Computed values

According to PBEsol+SOC, rhombohedral Ga1 Hf2 N1 (R-3m, no. 166) has a DOS within ~0.2 eV of E_F of 0.359 states/eV per atom.
According to TM, hexagonal Ge1 Pd1 Pt1 (P63mc, no. 186) (remark: doubtful: it includes the strain energy of another functional's geometry) has a ΔE_f of -0.47 eV atom⁻¹.
At the MVS level, trigonal Ni2 Pd1 Sn2 (P3m1, no. 156) (biaxially strained by +0.5% in the (0001) plane) shows a DOS within ~0.2 eV of E_F of 0.440 states/eV per atom.
At the DFT-HSE06 level, tetragonal O6 Se1 Y2 (I-42m, no. 121) shows a calculated min. direct gap of 5.899 eV.
According to r²SCAN+rVV10, La2RhIn4Si2 (I4/mmm) has a DOS within ~0.2 eV of E_F of 0.418 states/eV per atom.
At the DFT-r2SCAN level, trigonal C4 Ge1 Nb2 Ti1 (P3m1, no. 156) shows a bulk modulus K of 184 GPa.
At the DFT-PBEsol level, CdMoF6 (R-3) (on the lattice of ZnMoF6) shows a DOS within ~0.2 eV of E_F of 0.887 states/eV per atom, an electron spin polarization in an energy window around E_F of 100 % and a maximum local spin moment of 1.646 μ_B.
According to DFT-HSE06, triclinic Cu2CdGeS4 (copper cadmium germanium sulfide) (P1, no. 1) has a configurational energy (I-42m ordering taken as zero) of 18.57 meV per atom.
At the PET-OMat-S (machine-learned potential) level, tetragonal Fe3 Ir4 Si1 (I4/mmm, no. 139) (remark: not the ground state; without LO-TO splitting) shows a highest-frequency Γ mode without LO–TO splitting of 310 1/cm.
At the SevenNet-l3i5 (machine-learned potential) level, rhombohedral Au2 Pd1 Sn4 (R-3m, no. 166) shows a ΔE_f of -0.25 eV atom⁻¹.
According to r²SCAN-L, orthorhombic Re1 S8 W1 Zr2 (Pmm2, no. 25) has a calculated band gap of 0.00 eV.
At the DFT-HSE06 level, tetragonal Nb8 Rh1 (I4/mmm, no. 139) shows a DOS within ~0.2 eV of E_F of 0.711 states/eV per atom.